DFT results

[PBEsol] Ta₃Pd (Cmmm), at 12 GPa: density of states within about 0.2 eV of the Fermi energy = 0.855 states/eV per atom, avg. Fermi velocity vF = 4.433 10⁵ m/s
[r2SCAN] CdGa₂ (I4/mmm): K0 = 57 GPa